{"formula": "Ca2MoO5", "sg": "C2, No. 5", "case": "(100)-oriented surface, 12.9 Å film", "xc": "HSEsol", "computed band gap [eV]": 4.17}
{"formula": "MgZrCo4", "sg": "F-43m", "case": "neutral Co vacancy, 24-atom cell, from the pure elements", "xc": "GGA-PBEsol", "formation energy E_f [eV]": 1.88}
{"formula": "V6IrNi", "sg": "Pm-3, No. 200", "case": "Co_{Ir} defect, 1 in 4", "xc": "HSE", "N(E) within ~0.4 eV of EF [states/eV per atom]": 0.693}
{"formula": "Ti3Ta2NbRu6", "sg": "P4mm, No. 99", "case": "neutral Nb_{Ti} defect (site 1 of 3), 24-atom cell, from the pure elements", "xc": "TM", "remark": "doubtful: it includes the strain energy of another functional's geometry", "formation energy E_f [eV]": 1.30}
{"formula": "ordered Nb3In0.5Ga0.5", "sg": "Pm-3, No. 200", "xc": "MS-B86bl", "ΔHf [eV atom⁻¹]": -0.12}
{"formula": "CuZn2AlS4", "sg": "I-42m, No. 121", "case": "Ti_{Al} defect, 1 in 5", "xc": "N12", "cell spin magnetic moment [μB]": 1, "maximum local spin moment [μB]": 0.813}
{"formula": "Sc2RuBi", "sg": "P4/mmm, No. 123", "case": "Zr_{Sc} defect, 1 in 16", "xc": "r²SCAN+rVV10", "remark": "doubtful: it includes the strain energy of another functional's geometry", "ΔE_sub [eV]": 0.44}
{"formula": "Sn2SbSe4", "sg": "Fdd2", "case": "(100) surface, 3.5 Å film", "xc": "r²SCAN+rVV10", "N(E) within ~0.2 eV of EF [states/eV per atom]": 0.378}
{"formula": "Pb2SnS2Te", "sg": "P-3m1, No. 164", "xc": "HSE", "computed largest gap near EF [eV]": 0.585, "computed gap between the highest occupied and lowest unoccupied levels [eV]": 0.585}
{"formula": "Ba3CuIn", "sg": "C2/m, No. 12", "case": "(010)-oriented surface, 8.6 Å film", "xc": "GGA-PBEsol", "surface energy [J m-2]": 0.36}
{"formula": "CsGeSbBr6", "sg": "P312", "xc": "PET-MAD-S 1.6 (machine-learned potential)", "elastic constant C44 [GPa]": 6.93, "ν (Hill average)": 0.352, "longitudinal wave velocity of the polycrystalline aggregate [km/s]": 2.509, "transverse wave speed cT in a polycrystalline solid [km/s]": 1.199, "Debye temperature from elastic wave velocities [K]": 116.0}
{"formula": "ordered W0.2Mo0.8N", "sg": "P-6m2, No. 187", "case": "O_{N} defect (site 3 of 3), 1 in 20", "xc": "HSE", "N(E) within ~0.4 eV of EF [states/eV per atom]": 0.393}